DFT results

perfect-crystal IrAl (CsCl structure type), stretched perpendicular to the (112) plane at 0 K, zero lateral and shear strain, smallest unit cell, which cannot slip, positive values tensile by DFT (PBEsol) → normal traction at 31.5% strain 34.4 GPa, normal traction at 33% strain 34.3 GPa, normal traction at 36% strain 34.1 GPa, normal traction at 39% strain 33.9 GPa
bcc Mo Σ3(111)[1$\bar{1}$0] STGB (interstitial N at the boundary), 1 N/(0.17 nm² GB), tension ⊥ GB, T = 0 K, fixed lateral cell, 30-site bicrystal, min. width 4.5 Å, GB–GB distance 14 Å, ε vs. clean bicrystal length, tension > 0 by RPBE (remark: not fully relaxed) → normal traction at 24% strain 18.6 GPa
symmetric [1$\bar{1}$00]-tilt grain boundary on (11$\bar{2}$1) in hcp Ti, loading along the GB normal at 0 K, no Poisson relaxation, 36-site bicrystal cell, narrowest dimension 5.1 Å, GB separation 13 Å, cutoff 520 eV, strain from clean bicrystal length L$_0$, σ > 0 in tension by r2SCAN meta-GGA (remark: a lower structure of the boundary may exist; the cell's two boundaries interact) → normal traction at 0% strain 0.0 GPa, normal traction at 3% strain 4.8 GPa, normal traction at 6% strain 8.5 GPa, normal traction at 9% strain 11.6 GPa, normal traction at 12% strain 14.1 GPa, normal traction at 15% strain 15.8 GPa
Mg substituting for Cu at the Σ5 (310)[001] symmetric tilt grain boundary in fcc Cu, one Mg atom per 0.20 nm² of boundary, pulled along its normal at 0 K with the lateral lattice held, 40-site bicrystal 3.6 Å across at its narrowest with boundaries 12 Å apart, strain counted from the clean bicrystal's length, tension positive by r2SCAN meta-GGA (remark: not fully relaxed) → normal traction at 19.5% strain 11.1 GPa, normal traction at 21% strain 10.8 GPa, normal traction at 24% strain 11.0 GPa, normal traction at 27% strain 10.8 GPa